| Crystal | Case | Theory | Remark | Ea (forward) [eV] |
|---|---|---|---|---|
| trivalent silicon defect bonded to three carbon atoms near the interface of SiO₂ on the polar faces of 4H-SiC | 0.8 Å into the 4H-SiC from interface 1, the Si face, (0001), of 4H-SiC against SiO2, total charge -1, reaction: Si-H + H in a bond of the channel → bare Si + H2 | HSE06 | one path at one site in one model; the bonds that change differ from those named; an end point may not be fully relaxed; more than one step, with one saddle converged; the reactants have a lower arrangement; this method missed its lab check | 0.31 |